First-principles data

r²SCANh run on YCoHfN3 in C2/m finished: cell volume per atom = 11.5 Å3/atom
r²SCAN+rVV10 run on LaBiZnO4 in C2/c finished: E_form = -2.23 eV per atom
r²SCAN-L run on K2Pd3Ge in R-3m finished: volumetric mass density = 6.45 g/cm³, density of states at the Fermi energy = 0.44 per eV per atom
DFT (r2SCAN) run on CaMgBe4P4 in P2/m finished: K0 = 89 GPa
r²SCAN+U+rVV10 run on Sr3Co2O5Br2 in Ccce finished: cell volume per atom = 16.5 Å3/atom
DFT (r2SCAN) run on Hf5Ti2B2 in P2_1/m finished: E_form = -0.37 eV per atom
r²SCAN+rVV10 run on CaMg3Hg2Bi4 in P2/m finished: G-modulus = 17 GPa, Young's modulus = 46 GPa
r²SCAN+rVV10 run on NiAlSb in P-3m1 finished: magnetic moment per atom = 0.00 μB per atom
DFT (r2SCAN) run on KBe16Sb5O28 in Cmm2 finished: volumetric mass density = 4.50 g/cm³, energy relative to the most stable decomposition products = 7 meV per atom, atomisation energy per atom = 5.52 eV per atom
r²SCAN+rVV10 run on MnAuNbS4 in P4/nmm finished: cell volume per atom = 19.1 Å3/atom
DFT (r2SCAN) run on CeCoC in P2_1/c finished: magnetic moment per atom = 0.33 μB per atom
DFT (r2SCAN) run on CuAlW2N4 in Pnnm, (010) facet finished: surface energy per unit area = 1.86 J/m²
DFT (r2SCAN) run on PtHg in P4/n finished: G-modulus = 29 GPa, Young's modulus = 76 GPa
DFT (r2SCAN) run on CoZn in P4/nmm finished: E_form = 0.00 eV per atom
spin-polarised G₀W₀@HSE06 (with r²SCAN+U's spin-orbit coupling added) run on CuMn(CO3)2 in P-1, start: HSE06 finished: fundamental gap from one-shot GW on top of HSE06 including spin–orbit effects = 4.34 eV, conduction band edge spin splitting (HSE06+G0W0 with SOC) = 2.56 eV, energy of the lowest unoccupied d state above the CBM (G0W0 on HSE06, with SOC) = 0.00 eV
r²SCAN+rVV10 run on MnSc2HfSe6 in C2/m finished: magnetic moment per atom = 0.00 μB per atom
DFT (r2SCAN) run on Y2Si5 in C2/m finished: magnetic moment per atom = 0.00 μB per atom
PBEsol+DMFT at 600 K with a fixed double counting run on Ca2NiCoN2 in P42/mnm, double counting: fixed, bands: pbesol, kelvin: 600 finished: magnetic-ion contribution to the states at the poorer edge of the DMFT gap (0 if there is no gap or a wide band sets it) = 0.00 %
r²SCAN+U run on ZnMnGeO4 in Pnma, (101) facet finished: surface energy per unit area = 1.13 J/m²
DFT (r2SCAN) run on LaMoN3 in R-3 finished: magnetic moment per atom = 0.00 μB per atom
r²SCAN+U run on Cu2MnTiO6 in Ibca finished: magnetic moment per atom = 0.00 μB per atom
r²SCAN+U+rVV10 run on Bi2NiHfO6 in P2_1/c finished: computed min. direct gap = 1.82 eV
r²SCANh run on BaSr4Lu2Bi4O18 in P21 finished: computed min. direct gap = 1.44 eV, volumetric mass density = 7.59 g/cm³, energy relative to the most stable decomposition products = 56 meV per atom
hybrid DFT (HSE06) run on YRuO4 in P21/c finished: magnetic moment per atom = 0.00 μB per atom
DFT (r2SCAN) run on K8Ru4Nb3SbO24 in Pm-3m finished: E_form = -1.94 eV per atom
r²SCAN+rVV10 run on In3AsS4 in P2_1/m, no spin finished: volumetric mass density = 4.57 g/cm³, atomisation energy per atom = 3.53 eV per atom
r²SCAN+rVV10 run on ZnBe2Te3 in Cmc21 finished: cell volume per atom = 24.1 Å3/atom
r²SCAN+rVV10 run on YBiIrSe5 in Pmn21 finished: volumetric mass density = 7.39 g/cm³, energy relative to the most stable decomposition products = 106 meV per atom, atomisation energy per atom = 4.37 eV per atom, density of states at the Fermi energy = 0.18 per eV per atom
PBEsol+DMFT at 600 K with a fixed double counting, paramagnetic run on KNiCoTe2 in I-4m2, double counting: fixed, bands: pbesol, kelvin: 600 finished: DMFT spectral gap in the paramagnetic state = 0.0 eV, m*/m_band (DMFT) = 2.20, Sommerfeld coefficient γ per formula unit from DMFT = 29.7 mJ/(mol K²), maximum single-axis long-lived local moment of the paramagnetic phase from DMFT = 1.10 μ_B, largest unscreened (instantaneous) local moment along one axis within DMFT = 1.68 μ_B
r²SCAN+U run on NiB2O4 in C2/c finished: cell volume per atom = 8.2 Å3/atom
DFT (r2SCAN) run on W3SiN6 in Cm finished: volumetric mass density = 10.51 g/cm³, energy relative to the most stable decomposition products = 14 meV per atom, atomisation energy per atom = 6.46 eV per atom, density of states at the Fermi energy = 0.01 per eV per atom
r²SCAN+U run on Mg19Al2V6O28 in R3 finished: G-modulus = 115 GPa, Young's modulus = 281 GPa